Calculated properties

La7Co2In3 [Cmmm, No. 65] / r²SCAN / ⟨q_Bader⟩(La) 1.02 e / ⟨q_Bader⟩(Co) -1.33 e / ⟨q_Bader⟩(In) -1.49 e
C13H11Cl2NO4 [P-1, No. 2] / r2SCAN+rVV10 / theoretical minimum direct band gap 1.60 eV
LiUPuSe4 [Imma] / r2SCAN+rVV10 / per-atom electron population of the occupied Se(4p) states 4.5 / centre of gravity of the occupied Se 4p states with respect to the Fermi energy -2.92 eV
orthorhombic NH4MnF3 perovskite / r2SCAN+U / net magnetic moment μ 0.00 μB per atom
Cu15Nb2V3Se20 [P-42m, No. 111] / r2SCAN shifted to the HSE06 gap / refractive index in the long-wavelength limit 2.79 / optical permittivity ε_opt 7.79 / RI at 589 nm 3.37 / long-wavelength Δn 0.003 / refractive-index anisotropy at 589 nm 0.025 / photon energy at which the direct absorption coefficient reaches 1 μm⁻¹ 2.24 eV
Cs2Sr3I8 [C2/m] / r2SCAN+rVV10 / electric field gradient V_zz at Cs -3.91 ×10²¹ V/m² / EFG asymmetry parameter η at the Cs site 0.18 / unsigned quadrupole coupling constant (QCC) of Cs 0.325 MHz / Cs NQR frequency ν_NQR (highest line) 0.069 MHz
C12H13ClO [Cc] / r2SCAN+rVV10 / energy above the ground-state hull 256 meV per atom / cohesive energy of the solid 4.75 eV/atom / density 1.30 g/cm^3
Ag6AuTe4 [Cm, No. 8] / r2SCAN+rVV10 / distance between the nearest gold and tellurium atoms 2.73 Å / distance between the nearest silver and tellurium atoms 2.80 Å / shortest Ag–Ag bond length 2.82 Å
Ti8AgZn3 [P4/mmm] / r²SCAN / elastic shear modulus 57.1 GPa / tensile modulus 148 GPa / Poisson coefficient 0.30 / density 5.82 g/cm^3 / bulk modulus 122 GPa / universal elastic anisotropy index 3.4
MnAuZn3 [Cmcm] / r²SCAN / absolute value of the spin moment μ_S at the Mn site (SOC included) 3.96 μB
Co2NbIn [P4/mmm] / r²SCAN / L* (CIELAB colour) 77 / CIELAB a* 2 / b* (CIELAB color) -2 / chroma in the CIE L*a*b* colour space 2
La2Au4ZnAl3 [P-4m2, No. 115] / r²SCAN (remark: metallic, and in good metals electrons carry most of the heat) / B/G 3.09 / longitudinal wave speed c_L 3.86 km s⁻¹ / transverse sound velocity 1.83 km s⁻¹ / mean sound speed 2.06 km s⁻¹ / Debye temperature 223 K / minimal lattice thermal conductivity (k_min) 0.55 W/m·K